[PBE+D3(BJ)] SnZrSe₄ in P3̄m1, neutral selenium vacancy (next to 3 Sn), 24-atom cell, from the pure elements: E_form = 1.40 eV
[vdW-DF-C09] RbBr, slab cut parallel to the (001) plane, about 10 Å thick: computed band gap = 4.63 eV
[revPBE] SnRh₂ in Pnma: near-Fermi-level density of states (DOS, window half-width ≈ 0.4 eV) = 0.726 states/eV per atom
[PBE+D3(BJ)] WTaS₄ in Cm: average spacing between neighboring layers = 5.912 Å